Computed values

At the r2SCAN ΔSCF on r2SCAN+rVV10 geometries level, a Sb atom (in C5H14OSbSiTe; bonded to O and Te, and to O of the surface) of the adsorbed product of the step O-Sb(OEt)2* + Te(SiMe3)2 → O-Sb(OEt)(Te(SiMe3))* + SiMe3(OEt) (earlier: Sb(OEt)3 binds at O-H and loses OEt as EtOH) on α-cristobalite SiO2(101) with 4.9 Q³ silanols/nm² (surface coverage 0.61 nm⁻²) (remark: not checked against measurements; the product may have lower forms; less sure, as electrons probably drifted into a level that the hole pulls down) shows a core-level Sb 3d5/2 binding-energy shift (relative to Sb bonded to 3 O in gaseous Sb(OEt)3) of -0.13 eV and a final-state (screening) part of the Sb 3d5/2 shift (relative to Sb bonded to 3 O in gaseous Sb(OEt)3) of -1.09 eV.